ZnPb₃Sn₂Te₆ [#12] was studied in r2SCAN, where its formation energy equals -0.35 eV per atom. Lu2Zr2Ag [I4/mmm] (on the lattice of Sc2Zr2Ag) was studied in SevenNet-0 (machine-learned potential) (remark: without LO-TO splitting), where its highest zone-center phonon equals 150 cm⁻¹. KNaCu₂TeSe [#12] was studied in PBEsol (remark: doubtful: the gap is so narrow that the bands may be inverted), where its electron effective mass equals 0.07 electron masses. Sn5Ge4Si [R3m] was studied in rSCAN, where its volume equals 28.8 Å³ per atom.